| crystal | case | method | remark | log10 of that cell's dilute-gas permeability in mol/(m s Pa) at 200 °C | log10 of that cell's dilute-gas permeability in mol/(m s Pa) at 400 °C | log10 of that cell's dilute-gas permeability in mol/(m s Pa) at 900 °C |
|---|---|---|---|---|---|---|
| densified a-SiO2 | one NH3 molecule, closest guest–host pair H···O at 1.93 Å, in one cell's bottleneck, bounded by a ring of 11 Si plus 11 O and centred 2.13 Å from the nearest atom of the glass without the guest | transition-state theory on r2SCAN+rVV10 | not checked against measurements; the glass is a bond-switching model; a lower path may be missing; uncertain by an order of magnitude or more; a real film may be far more permeable | -24.1 | -21.6 | -18.8 |